Computed values

Ca$_{3}$MnSi$_{2}$O$_{8}$ in C2/c was studied in r2SCAN, where its magnetization M equals 0.4 μB per atom.